First-principles data

1. CdTiO3 [Pna21]: r2SCAN stiffness matrix element C11 289 GPa, stiffness matrix element C12 130 GPa, stiffness matrix element C13 113 GPa, stiffness matrix element C22 323 GPa, stiffness matrix element C23 117 GPa, stiffness matrix element C33 219 GPa